Calculations on the (11-20) face of Al3AsSb2 (P3m1, #156) (6.4 Å film) with HSE06 hybrid DFT yield an IP of 5.47 eV.
Calculations on Sn_{Se}^{×} in SnCdSeTe (R3m, #160) (28-atom cell, from the pure elements) with r²SCAN+SOC (remark: doubtful: it includes the strain energy of another functional's geometry) yield a formation energy E_f of 1.51 eV.